Simulation summary

| formula | space group | case | functional | remark | electron work function [eV] |
|---|---|---|---|---|---|
| monoclinic V4Mo5 | C2/m | (110)-oriented surface, film thickness 7.4 Å | DFT (PBEsol) | - | 4.11 |
| tetragonal CaFeNiSi2 | I-4m2 | (100)-oriented surface, film thickness 9.7 Å | WC | doubtful | 3.71 |
| tetragonal LaRhSb2 | P4/nmm | (100)-oriented surface, film thickness 13.1 Å | r2SCAN+D3(BJ) | - | 3.67 |
| hexagonal HfCu2 | P6/mmm | (10-11)-oriented surface, film thickness 6.7 Å | HLE17 | - | 4.32 |
| tetragonal SrLaSi4 | I-4m2 | (100)-oriented surface, film thickness 8.7 Å | HISS+SOC | - | 3.32 |
| orthorhombic Pd3Te2 | Ibam | (010)-oriented surface, film thickness 10.9 Å | DFT (PBEsol) | - | 4.57 |
| tetragonal PtAg | P4/nmm | (110)-oriented surface, film thickness 5.9 Å | r2SCAN+SOC | - | 4.81 |
| HfVS2Se2 | - | neutral V vacancy in a sheet, 36-atom cell | DFT-LDA | doubtful | 5.85 |
| hexagonal Y3PdAl3Si2 | P-62m | (10-10)-oriented surface, film thickness 11.8 Å | DFT (PBEsol) | - | 2.96 |
| tetragonal ScW | P4/nmm | (001)-oriented surface, film thickness 7.5 Å | DFT (PBEsol) | - | 2.99 |
| trigonal MgScIr2Ga2 | P-3m1 | (11-20)-oriented surface, film thickness 8.7 Å | HSE12 | - | 4.38 |
| trigonal In2Au2Sn | P-3m1 | (10-10)-oriented surface, film thickness 11.9 Å | r2SCAN meta-GGA | - | 4.24 |
| NbW2S5Te | - | neutral V(S) (site 4 of 5) in a sheet, 27 atoms per supercell | DFT (PBEsol) | doubtful | 4.93 |
| rhombohedral CrSb3S8 | R-3m | atomically thin sheet, thickness of 2 layers | r2SCAN meta-GGA | - | 5.49 |
| orthorhombic SrLaIr2Ge4 | Amm2 | (010)-oriented surface, film thickness 8.8 Å | DFT (PBEsol) | - | 3.66 |
| tetragonal CaLaS2 | P4/mmm | (110)-oriented surface, film thickness 11.5 Å | HISS+SOC | - | 1.66 |
| MnAl | - | (100) slab, about 8 Å thick, orientation given in the ordered crystal's axes, with tin in place of the outermost aluminum | DFT-LDA | - | 4.46 |
| tetragonal ScNbCo2 | P4/mmm | (110)-oriented surface, film thickness 4.3 Å | DFT (PBEsol) | - | 3.81 |
| rhombohedral Sc4Ru3Ga | R-3m | (10-10)-oriented surface, film thickness 5.2 Å | r2SCAN meta-GGA | - | 3.51 |
| B2 ScAg | Pm-3m | (110) surface, 9.6 Å film | DFT-LDA | - | 3.26 |
| Heusler TbPd2Sn | - | (110)-oriented surface, film thickness 4.7 Å | DFT (PBEsol) | - | 3.12 |
| tetragonal Co3CuAl2 | P4mm | (110)-oriented surface, film thickness 3.9 Å | DFT (PBEsol) | - | 4.52 |
| monoclinic La6NO5 | C2/m | (010)-oriented surface, film thickness 10.9 Å | r2SCAN meta-GGA | - | 2.78 |
| NbPd | - | (101) slab, ~9 Å thick ({111} of the parent cubic lattice) | HSE06 hybrid DFT | - | 4.60 |